{"formula": "a single Rh adatom on bare wurtzite ZnO(10-10)", "xc": "rev-vdW-DF2", "remark": "the same calculation in r2SCAN+rVV10 missed its lab check on barriers", "minimum activation energy for surface diffusion by hopping [eV]": 0.287, "activation energy for adatom hopping in the second easiest direction [eV]": 1.012}
{"formula": "single Ir atom adsorbed on Rh(111) at a biaxial strain of −1.5%", "xc": "PBEsol", "remark": "not checked against measurements; functionals disagree on its spin", "minimum activation energy for surface diffusion by hopping [eV]": 0.221}
{"formula": "Rh_1 on W(110)", "xc": "PBEsol", "remark": "the same calculation in r2SCAN+rVV10 missed its lab check on barriers", "minimum activation energy for surface diffusion by hopping [eV]": 0.759}
{"formula": "a single Ru adatom on two layers of pseudomorphic W on Ta(110)", "xc": "r2SCAN+rVV10", "remark": "not checked against measurements; the added element's arrangement is assumed", "minimum activation energy for surface diffusion by hopping [eV]": 0.833}
{"formula": "a single Cu adatom on one layer of pseudomorphic Rh on Ru(0001)", "xc": "RPBE", "remark": "not checked against measurements; the added element's arrangement is assumed", "minimum activation energy for surface diffusion by hopping [eV]": 0.086}
{"formula": "one Al atom adsorbed on the (111) face of TiN terminated by NH in place of every atom of the next N plane", "xc": "rev-vdW-DF2", "remark": "the same calculation in r2SCAN+rVV10 missed its lab check on barriers; an idealized termination", "minimum activation energy for surface diffusion by hopping [eV]": 0.684}
{"formula": "individual Mo ad-atom on Mo(110) whose topmost layer has one in four atoms replaced by Zn", "xc": "r2SCAN+rVV10", "remark": "not checked against measurements; the added element's arrangement is assumed", "minimum activation energy for surface diffusion by hopping [eV]": 1.320, "activation energy for adatom exchange with a surface atom [eV]": 1.202}
{"formula": "single Pd adatom on 1 ML pseudomorphic Pd/Cu(111)", "xc": "PBEsol", "remark": "not checked against measurements; the adatom is metastable, as it's lower once it enters or rearranges the surface; the added element's arrangement is assumed", "minimum activation energy for surface diffusion by hopping [eV]": 0.095}
{"formula": "Cu/Co(0001) (single adatom, 1.5% biaxial tensile strain)", "xc": "RPBE", "remark": "not checked against measurements", "minimum activation energy for surface diffusion by hopping [eV]": 0.065}
{"formula": "a single Ru adatom on Ti(0001) under 1.5% of biaxial compression", "xc": "PBEsol", "remark": "not checked against measurements; the program warned about an electronic state", "minimum activation energy for surface diffusion by hopping [eV]": 0.335}
{"formula": "single Au atom adsorbed on the pristine β-Si3N4(0001) surface", "xc": "r2SCAN+rVV10", "remark": "this method missed its lab check on barriers; the surface is metastable, as it has a lower form", "minimum activation energy for surface diffusion by hopping [eV]": 1.615}
{"formula": "Al/Al(100), single adatom", "xc": "RPBE", "remark": "the same calculation in r2SCAN+rVV10 missed its lab check on barriers", "minimum activation energy for surface diffusion by hopping [eV]": 0.574, "activation energy for adatom exchange with a surface atom [eV]": 0.115}
{"formula": "lone ruthenium adatom on the graphene surface", "xc": "PBEsol", "remark": "the same calculation in r2SCAN+rVV10 missed its lab check on barriers", "minimum activation energy for surface diffusion by hopping [eV]": 0.809}
{"formula": "a single Ir adatom on Ir(111) with Mg in a quarter of its top layer", "xc": "PBEsol", "remark": "not checked against measurements; the added element's arrangement is assumed", "minimum activation energy for surface diffusion by hopping [eV]": 1.385, "activation energy for adatom exchange with a surface atom [eV]": 1.184}
{"formula": "Pd_1 on Ag(111)", "xc": "r2SCAN+rVV10", "remark": "this method missed its lab check on barriers", "minimum activation energy for surface diffusion by hopping [eV]": 0.054}
{"formula": "Ir/InP(110) (single adatom, bare surface)", "xc": "HSE06//r2SCAN+rVV10", "remark": "the same calculation in r2SCAN+rVV10 missed its lab check on barriers; the adatom is metastable, as it's lower once it enters or rearranges the surface; it may sink or react before it hops; it lies within the top layers, so is no ordinary adatom", "minimum activation energy for surface diffusion by hopping [eV]": 1.473, "activation energy for adatom hopping in the second easiest direction [eV]": 1.481}
{"formula": "isolated Ir atom on H–Si(111) with one H bonded to every outermost Si atom", "xc": "rev-vdW-DF2", "remark": "the same calculation in r2SCAN+rVV10 missed its lab check on barriers; the search for paths was incomplete; a saddle lies slightly off the traced path; it lies within the top layers, so is no ordinary adatom", "minimum activation energy for surface diffusion by hopping [eV]": 1.000}
{"formula": "single Co atom adsorbed on the pristine β-Mo2N(001) surface", "xc": "r2SCAN+rVV10", "remark": "this method missed its lab check on barriers; the slab's magnetism may be an artefact", "minimum activation energy for surface diffusion by hopping [eV]": 0.840}
{"formula": "a single Pt adatom on Ni(110)", "xc": "r2SCAN+rVV10", "remark": "this method missed its lab check on barriers", "minimum activation energy for surface diffusion by hopping [eV]": 0.622, "activation energy for adatom hopping in the second easiest direction [eV]": 1.802, "activation energy for adatom exchange with a surface atom [eV]": 0.483}
{"formula": "isolated C_ad on θ-TaN(0001) (clean, Ta termination)", "xc": "RPBE", "remark": "the same calculation in r2SCAN+rVV10 missed its lab check on barriers", "minimum activation energy for surface diffusion by hopping [eV]": 0.548}
{"formula": "Mo_1 on Pt(111)", "xc": "PBEsol", "remark": "the same calculation in r2SCAN+rVV10 missed its lab check on barriers", "minimum activation energy for surface diffusion by hopping [eV]": 0.427}
{"formula": "single Cl adatom on monolayer MoS2", "xc": "HSE06//r2SCAN+rVV10", "remark": "the same calculation in r2SCAN+rVV10 missed its lab check on barriers", "minimum activation energy for surface diffusion by hopping [eV]": 0.328}
{"formula": "Ru/InAs(110) (single adatom, bare surface)", "xc": "PBEsol", "remark": "the same calculation in r2SCAN+rVV10 missed its lab check on barriers; the adatom is metastable, as it's lower once it enters or rearranges the surface; it may sink or react before it hops; assumes that the spin changes freely along the path; functionals disagree on its spin", "minimum activation energy for surface diffusion by hopping [eV]": 1.200}
{"formula": "Mo_1 on Fe(110)", "xc": "RPBE", "remark": "the same calculation in r2SCAN+rVV10 missed its lab check on barriers; functionals disagree on its spin", "minimum activation energy for surface diffusion by hopping [eV]": 0.201}